Formula  Space group  Method  Result
LiSr4SiS4  Pban  r2SCAN  density 3.22 g/cm³; energy above competing phases 52 meV/atom; cohesive energy 4.49 eV/atom
KLi3TiO4  P-1  r2SCAN+rVV10  formation energy -2.6 eV per atom
Mo6Os  C2/m  r2SCAN  bulk modulus 287 GPa
MgTcSi62  R3m  r2SCANh  volume 20 Å³ per atom